Sr₃Co₂O₄Cl₂ (101) surface (I4/mmm), 7.6 Å film by r2SCAN+rVV10 (remark: doubtful) → near-EF spin polarization -13.27 %